[PBE] NaHg (Cmcm), Cd_Na center (14-fold site), 25% Cd: average DOS within approximately ±0.4 eV of the Fermi level = 0.408 states/eV per atom
[PBE] Ta2CuAl (Pmmm), neutral O_i center, 32-atom cell: average DOS within approximately ±0.4 eV of the Fermi level = 0.495 states/eV per atom
[PBE] FeCo4 (I4/mmm), neutral Co vacancy (next to 8 Co and 4 Fe), 25-atom cell: average DOS within approximately ±0.4 eV of the Fermi level = 1.126 states/eV per atom, spin polarization near EF = -61.04 %, cell spin magnetic moment = 44.1 μ_B, highest spin moment of any atom = 2.603 μ_B
[PBE+D3(BJ)] Mo3ReS8 (Pmm2), neutral S_Mo center (site 3 of 3), 24-atom cell: average DOS within approximately ±0.4 eV of the Fermi level = 0.405 states/eV per atom